rev-vdW-DF2 predicts that interstitial N in the subsurface of Si-terminated TaSi2(10-12) (1.0 × 10¹⁴ N atoms/cm², most stable position in the 2.15–4.3 Å depth range) has a vibrational frequency of N in the fixed host (lowest of three modes) of 343 cm⁻¹, a vibrational frequency of N in the fixed host (middle of three modes) of 365 cm⁻¹ and a vibrational frequency of N in the fixed host (highest of three modes) of 691 cm⁻¹. RPBE-D3//r2SCAN+rVV10 predicts that MoF6 adsorbed on bare rutile TiO2(110) (coverage 0.87 per nm², reacted: split into MoOF4 (with O from the surface, on O and Ti) and 2 × F (on Ti), 2 Mo-F bonds opened) (remark: not checked against measurements; depends on the slab's thickness; other products may be lower) has a reactive adsorption energy from the gas (negative if exothermic) of -2.02 eV. HSE06//r2SCAN+rVV10 predicts that the removal of one surface atom as SiH3(g) on Si(111):H (one H atop each top-layer Si atom) at an added H coverage of 6.9 per nm² (cell area 1.15 nm²) (remark: not checked against measurements; a rebuilt layer, which a real surface needn't reach; an upper bound) has a removal energy (at the easiest site found, with any ligands taken from the surface) of 2.22 eV. rev-vdW-DF2//r2SCAN+rVV10 gives W(110) + 14.2 Cl/nm² (adsorbed on the bare surface) (cell area 0.85 nm²) (remark: a rebuilt layer, which a real surface needn't reach; r2SCAN+rVV10 missed its lab check on level shifts) a work function of 5.61 eV and a change in work function from the unmodified surface of 0.61 eV. LAK on r2SCAN geometries gives a Ga atom (bonded to 4 O; 3.96 Å from the defect) at an O vacancy (charge 0; the missing O was bonded to 3 In and 1 Zn; nearest metals Zn at 1.7 Å, In at 1.8 Å, In at 2.6 Å, In at 3.1 Å and In at 3.3 Å) in amorphous InGaZnO4 (cooled at 3 K/ps) (remark: such values missed their lab check; a learned potential made the glass) a quadrupole coupling C_Q of ⁷¹Ga of -14.3 MHz. HSE06 on r2SCAN geometries predicts that 4H-SiC (P63mc) doped with bismuth to 1.3×10²¹ cm⁻³ (2.78% of the silicon sites) (neutral dopants periodically arranged on quasi-cubic sites (4 C neighbors, symmetry 3m), undoped lattice constants from r2SCAN, SOC omitted) (remark: not checked against measurements; another form is close in energy, and other methods may prefer it; its carriers are neither clearly free nor bound) has a shift of the valence band edge on doping (aligned at the host's cores) of -0.023 eV, a spectral weight kept by the valence band edge of 94 %, a share of the valence band edge on Bi of 2.0 %, a shift of the conduction band edge on doping (aligned at the host's cores) of -0.173 eV, a spectral weight kept by the conduction band edge of 90 % and a share of the conduction band edge on Bi of 15 %. RPBE ΔSCF on r2SCAN+rVV10 geometries predicts that a surface Ta atom (bonded to 5 N, and to F of the adsorbate; 0.5 Å below the adsorbate-free surface's top heavy atom; one of 2 alike) beside reacted CF4 (split into CF2 (on Ta) and 2 × F (on Ta)) on distorted cubic TaN(100) without adsorbates (coverage 0.65 × 10¹⁴ cm⁻²) (remark: its lab check passed, but had no case like this; the thin slab distorts; the surface is metastable, as it has a lower form; the slab is probably too thin, so it may be 0.4 eV off; its calibration, in a metal, may not carry over; other products may be lower) has a core-level Ta 4f7/2 binding energy (from the Fermi level, calibrated to one measured line) of 24.17 eV. harmonic transition-state theory on optB88-vdW//rev-vdW-DF2 predicts that the SiBr3N(CH3)2(a) → SiBr2N(CH3)2(a) + Br(a) step on the C49-TiSi2(021) slab terminated by Si (bulk cell with a < c < b) (remark: the same calculation in rev-vdW-DF2 missed its lab check on barriers) has a log10 of the forward rate constant in s⁻¹ (200 °C) of 8.2, a log10 of the forward rate constant in s⁻¹ (300 °C) of 8.9, a log10 of the forward rate constant in s⁻¹ (400 °C) of 9.4, a log10 of the backward rate constant in s⁻¹ (300 °C, per site at unit coverages) of -0.4 and a log10 of the reaction probability per collision from the gas (300 °C) of -2.2.